Simulation summary

Compound, Space group, System, Functional, Remark, Result
molybdenum sulfoselenide, "P-6m2, no. 187", -, r2SCAN+rVV10, -, energy above hull 13 meV/atom; cohesive energy 4.79 eV/atom; density 5.94 g/cm³
Ba2RhCu2, "R-3m, no. 166", -, r2SCAN+rVV10, -, layer thickness between outermost nuclei 4.95 Å; layer strain when freed 0.6 %; layer spacing in the crystal 9.29 Å; shortest contact between layers 4.24 Å
GeTa2O6, "Cc, no. 9", "germanium vacancy (V_Ge), optimal growth conditions for forming the defect", r2SCAN with HSE06 band edges, -, formation energy with Fermi level at valence band top (charge +2) 1.24 eV; formation energy with Fermi level at valence band top (charge 0) 2.61 eV; formation energy with Fermi level at valence band top (charge -1) 3.09 eV; formation energy with Fermi level at valence band top (charge -2) 4.32 eV
carbon, -, "Zn_i migration, diamond-cubic, +2 charge state", RPA+ on HSE06's orbitals, -, migration barrier (in all three dimensions) 0.92 eV
LiTbSe2, R-3m, "(0001) surface, ending in half a plane of Li over Se, from the bulk band edges", HSE, 4f levels left out, ionization energy 4.92 eV
Na2BeSiO4, "P2_1/c, no. 14", oxygen self-interstitial (O_i), r2SCAN with HSE06 band edges, -, unpaired electrons (charge +1) 1; unpaired electrons (charge 0) 0.00; unpaired electrons (charge -1) 1; unpaired electrons (charge -2) 0.00
calcium difluoride, "Fm-3m, no. 225", defect pair of a fluorine self-interstitial and fluorine-site oxygen (F_i–O_F), PBE0, the host may rearrange around O_F(+1), binding energy (positive if they attract) (O_F(+1) + F_i(-1) → O_F–F_i(0)) 1.88 eV
half-Heusler YAuSn, -, "(100) face, half a plane of Au termination above YSn", r²SCAN, -, surface energy 1.20 J/m2
La3NS3, "Pnma, no. 62", "(001) face, half a plane of S termination above S", r²SCAN, -, surface energy 0.51 J/m2
pekovite (SrSi2B2O8), -, "(101) face, half a plane of O termination above Sr", r²SCAN, -, surface energy 0.95 J/m2
yttrium oxide fluoride, -, "P_i migration, rhombohedral, -1 charge state", HSE, this method missed its lab check, migration barrier (in all three dimensions) 1.15 eV
CsHgI2F, "P2_1/m, no. 11", -, r2SCAN+rVV10, -, volume 35.6 Å³/atom
fergusonite neodymium orthoniobate, -, "(11-1) face, O termination above Nd", r²SCAN, 4f levels left out, tensile surface stress averaged over directions 0.6 N/m
CdSiSb2, I-42d, Cd vacancy, r2SCAN+rVV10 with HSE06 band edges, -, transition level above valence band (0/-1) 0.01 eV; transition level below conduction band (0/-1) 0.93 eV; transition level above valence band (-1/-2) 0.05 eV; transition level below conduction band (-1/-2) 0.89 eV
rubidium phosphinate, "Pnma, no. 62", "(100) face, H termination above RbPO2", r²SCAN, -, surface energy 0.21 J/m2
indium monochloride, "Cmcm, no. 63", -, HSE, -, calculated layer band gap 3.63 eV